K2TiO3 in Cmcm by HSE06 -> electronic permittivity 2.95, lowest optical vibration at Γ 46 cm⁻¹, highest vibration at Γ, with the longitudinal shift 876 cm⁻¹
trigonal Rb<sub>2</sub>GeF<sub>6</sub> by r²SCAN -> electronic permittivity 2.11
Na2Zn(CO3)2 in R-3m by HSE06 -> calculated least direct gap 4.69 eV
alpha-PbCsI<sub>3</sub> by r2SCAN+rVV10 -> net magnetic moment 0.00 μB per atom